Computed values

clean MgO(100) surface, surface Mg atom (bonded to 5 O, and to F of the adsorbate; level with the adsorbate-free surface's top heavy atom; one of 2 alike) beside intact adsorbed BF3, adsorption density 0.71 nm⁻²
functional: PBEsol ΔSCF on r2SCAN+rVV10 geometries
remark: its lab check passed, but had no case like this; its calibration, in a metal, may not carry over
core-level Mg 2p3/2 binding energy (from the vacuum level of the adsorbate-free surface, calibrated to one measured line): 53.82 eV